Calculated properties

crystal  symmetry  method  result
TaCu  Cmcm  GGA-PBEsol  mean density of states in a window of roughly ±0.2 eV centred on EF 0.682 states/eV per atom; average band velocity magnitude at EF 4.026 10⁵ m/s; polycrystalline shear modulus in the Voigt-Reuss-Hill approximation 59.05 GPa; E_VRH 160.7 GPa; direction-averaged Drude plasma frequency 5.034 eV; mean ρ0 × λ over crystal directions 9.398 10⁻¹⁶ Ω m²
B3Al2N3P2  R3m, rhombohedral  TASK  mean density of states in a window of roughly ±0.2 eV centred on EF 0.130 states/eV per atom